α-quartz GeO2 in P3121, Pt hopping between interstitial positions, path: the lowest for long-range travel along one line, charge +2
functional: r2SCAN
remark: a rival form or path lies close; not checked against measurements
Em(ΔV/V0 = -1.5%, hydrostatic strain): 1.079 eV
Em(ΔV/V0 = +1.5%, hydrostatic strain): 0.999 eV
activation energy for migration under -2% biaxial strain in the (001) plane: 1.137 eV
activation energy for migration under +2% biaxial strain in the (001) plane: 0.941 eV
Em under [100] uniaxial stress at -1% strain (most favourable orientation): 1.081 eV
Em under [100] uniaxial stress at +1% strain (most favourable orientation): 1.033 eV